Simulation summary

rock-salt ScBi in Fm-3m, (001) surface, 14.9 Å film; vdW-DF-cx; calculated bandgap energy: 0.00 eV
tetragonal AlInPt in No. 119, neutral Al vacancy defect (Vac_Al), under +3.6% of biaxial strain in the (001) plane, 24-atom cell; PBEsol; DOS near EF (about ±0.4 eV): 0.414 states/eV per atom
orthorhombic ordered TlGaSe0.5S1.5 in No. 28; PBEsol; formation energy from the elements: -0.58 eV atom⁻¹
HfSSe, isolated sheet; HSEsol; calculated bandgap energy: 1.20 eV